When Mo_i at the 90° Shockley partial in silicon (space group Fd-3m, #227) (Burgers vector 1/6⟨112⟩, line along ⟨110⟩, glide plane (111), core structure: glide set, with the double-period reconstruction, one defect per 15.4 Å of line) is calculated with dielectric-dependent r2SCAN hybrid on r2SCAN geometries (remark: the same calculation in r2SCAN missed its lab check), the Eb to the dislocation (q = 0, Eb > 0 attractive) is 0.37 eV.